DFT results

When SrNiSeO6 (P312) (keeping the SrNiTeO6 lattice) is calculated with MACE-MPA-0+D3(BJ) (machine-learned potential), the bulk modulus is 11 GPa.

We ran PET-MAD-S 1.6 (machine-learned potential) on Sn3As2Se6 (P-3) and found that its bulk modulus is 33 GPa.

When Sc2LiGa2 (P4/mbm) is calculated with DFT-HSE06, the bulk modulus is 65 GPa.

We ran PET-MAD-S 1.6 (machine-learned potential) on CsCuF6 (R-3) and found that its bulk modulus is 12 GPa.